Simulation summary

We ran HSE06+SOC on the Ge1−xSnx (x = 0.0625)/GaAs1−xSbx (x = 0.3125) heterojunction, coherently strained to (110)-oriented GaAs (remark: this method failed a lab check: barrier for electrons) and found that its conduction band offset Ec(GaAs0.6875Sb0.3125) − Ec(Ge0.9375Sn0.0625) is 0.197 eV.

We ran r2SCAN+rVV10 with HSE06 band edges on Pnma CaTiO3(100) on I-42d CuGaS2(110) and found that its valence band offset Ev(CaTiO3) − Ev(CuGaS2) is -2.91 eV and its conduction band offset Ec(CaTiO3) − Ec(CuGaS2) is -1.16 eV.

We ran r2SCAN+rVV10 with HSE06 band edges on a film of GeO2(100) [P42/mnm] on HgCdTe2(100) [P-4m2] [zincblende (110)] and found that its valence band offset Ev(GeO2) − Ev(HgCdTe2) is -3.93 eV and its conduction band offset Ec(GeO2) − Ec(HgCdTe2) is -0.614 eV.

When the AlP/In0.5Al0.1875Ga0.3125P heterojunction, coherently strained to (001)-oriented GaAs is calculated with HSE06+SOC, the conduction band offset Ec(In0.5Al0.1875Ga0.3125P) − Ec(AlP) is 0.566 eV, the valence band offset Ev(AlP) − Ev(In0.5Al0.1875Ga0.3125P) is -0.292 eV, the calculated bandgap of AlP is 1.89 eV and the calculated bandgap of In0.5Al0.1875Ga0.3125P is 2.16 eV.

When the LaPb3(100) [Pm-3m]/CaO(100) [Fm-3m] interface is calculated with r2SCAN+rVV10 (remark: this method failed a lab check: work of separation), the work of separation W_sep is 1.17 J/m2.

When the TiO2(110) [P42/mnm]/CdTe(110) [F-43m] interface is calculated with r2SCAN+rVV10, the work of separation W_sep is 0.563 J/m2, the d_min (film–substrate) is 2.36 Å and the interfacial dipole is 0.0919 eV.

When Os3ScTiZr (I4/mmm, No. 139) is calculated with r²SCAN, the calculated density is 12.93 g/cm^3, the E_hull (compound itself excluded from the hull) is 22 meV/atom, the cohesive energy is 7.04 eV/atom and the N(EF) is 0.32 per eV per atom.

We ran r2SCAN+rVV10 with HSE06 band edges on Fm-3m Pb(110) on F-43m AlSb(110) (remark: this method failed a lab check: a barrier's change between two metals on one substrate) and found that its electron injection barrier is 1.19 eV and its hole injection barrier is 0.361 eV.

When the AlxGa1−xN (x = 0.375)/InxGa1−xN (x = 0.25) heterojunction, coherently strained to (0001)-oriented Al0.0625Ga0.9375N is calculated with HSE06+SOC, the conduction band offset Ec(In0.25Ga0.75N) − Ec(Al0.375Ga0.625N) is -1.10 eV, the calculated bandgap of Al0.375Ga0.625N is 3.91 eV and the calculated bandgap of In0.25Ga0.75N is 2.29 eV.

When Fm-3m KCl(110) on Fm-3m K2Se(110) is calculated with r2SCAN+rVV10, the work of separation W_sep is 0.325 J/m2, the d_min (film–substrate) is 3.06 Å and the interfacial dipole is 0.108 eV.

When the InxAl1−xP (x = 0.3125)/AlP heterojunction, coherently strained to (001)-oriented GaAs is calculated with HSE06+SOC, the conduction band offset Ec(AlP) − Ec(In0.3125Al0.6875P) is -0.286 eV, the valence band offset Ev(In0.3125Al0.6875P) − Ev(AlP) is 0.0853 eV, the calculated bandgap of In0.3125Al0.6875P is 2.09 eV and the calculated bandgap of AlP is 1.89 eV.

When the TiN(100) [Fm-3m]/SnF3(100) [Fm-3m] interface is calculated with r2SCAN+rVV10, the d_min (film–substrate) is 1.87 Å and the interfacial dipole is -3.05 eV.

We ran r2SCAN+rVV10 on a NbSe2 contact to 1L MoSSe (Se side down) and found that its Wad (unrelaxed) is 0.310 J/m2, its interface distance d is 3.42 Å, its WF of the contact is 5.76 eV and its vacuum level shift on adding the 2D layer is 0.359 eV.

When P63/mmc NbSe2(0001) on Fm-3m Ag(111) is calculated with r2SCAN+rVV10, the work of separation W_sep is 1.22 J/m2, the d_min (film–substrate) is 2.64 Å and the contact potential difference (CPD) is 1.30 eV.

We ran r2SCAN+rVV10 with HSE06 band edges on Na2Te(110) [Fm-3m] contacted by FeCo(110) [Pm-3m] (remark: this method failed a lab check: a barrier's change between two metals on one substrate) and found that its electron injection barrier is 0.229 eV and its hole injection barrier is 2.49 eV.

When Fm-3m NiSi2(111) on P42/mnm SnO2(100) is calculated with r2SCAN+rVV10 with HSE06 band edges (remark: this method failed a lab check: a barrier's change between two metals on one substrate), the electron injection barrier is -0.142 eV and the hole injection barrier is 2.99 eV.